epsilon-Ag3Sn [Pmmn] (ε = +1.5% along [010], all other strain components zero) was studied in r2SCAN+SOC, where its near-Fermi-level density of states (DOS, window half-width ≈ 0.2 eV) equals 0.254 states/eV per atom, its E(ε) − E(0) equals 1.636 meV/atom and its stress along the uniaxial loading direction (positive for tension) equals 1.681 GPa.

C3 Mo1 Si1 Ta1 [P3m1] was studied in LDA, where its near-Fermi-level density of states (DOS, window half-width ≈ 0.2 eV) equals 0.530 states/eV per atom.

Within optPBE-vdW, N3 Na1 [I4/mcm] is found to have an elastic constant C13 of 8.13 GPa, an elastic constant C33 of 60.33 GPa, an elastic constant C44 of 11.80 GPa, a Hill-averaged Poisson ratio of 0.280, a longitudinal sound velocity vl (polycrystalline) of 5.236 km s⁻¹ and a polycrystalline transverse sound velocity of 2.893 km s⁻¹.

beta1-Cu3Al (+1% (111) biaxial strain) was studied in r2SCAN, where its computed band gap equals 0.00 eV.

Within r2SCAN, ordered Ta0.75Nb0.25Ga [Cm] is found to have a formation enthalpy of -0.31 eV/atom.

KBr2 [C2/m] (+4.5% biaxial strain in the (100) plane, other dimensions held) was studied in r2SCAN, where its lowest Γ-point phonon frequency excluding acoustic modes (imaginary reported as negative) equals 28.69 cm^-1.

Within PBEsol, RbMgZnBO3Br2 [R3] is found to have a bulk modulus B of 32 GPa.

TiSi2C3 [Pmm2] (on the lattice of ZrSi2C3) was studied in PBEsol, where its computed minimum vertical band gap equals 1.201 eV.

Within optB88-vdW, As1 Nb1 Zr1 [I4/mmm] is found to have a formation enthalpy of -0.82 eV/atom.

Within MACE-MPA-0 (machine-learned potential), C1 N1 Nb1 Ta1 [P63mc] is found to have a V/N of 11.0 Å³/atom.

F4 O2 Rb2 Te1 [I4/m] was studied in r2SCAN+D3(BJ) (remark: without LO-TO splitting), where its highest phonon wavenumber at q = 0 (without LO–TO splitting) equals 837 cm^-1.

Within PET-OMat-S (machine-learned potential), Li2 Na4 P1 Sb1 [Amm2] (remark: without LO-TO splitting) is found to have a highest phonon wavenumber at q = 0 (without LO–TO splitting) of 533 cm^-1.

Within r2SCAN, LiBaBi [P63/mmc] is found to have a hole eff. mass (directional harmonic avg.) of 0.204 m₀.

Within r2SCAN, ordered Sc0.5In0.5N [Pmma] is found to have a computed minimum vertical band gap of 1.489 eV.

Within PET-MAD-S 1.6 (machine-learned potential), Ir1 Pt10 Rh1 [C2/m] (+4.5% (001) biaxial strain) (remark: without LO-TO splitting) is found to have a highest phonon wavenumber at q = 0 (without LO–TO splitting) of 183 cm^-1.

Within r2SCAN, Al3 In1 P1 Sb3 [Pmm2] is found to have a V/N of 28.2 Å³/atom.